Computed values

SrZrCu₁₀ (space group #47), Ag(Cu) (site 2 of 5), 1 in 20
functional: r2SCAN+SOC
substitutional energy: -0.04 eV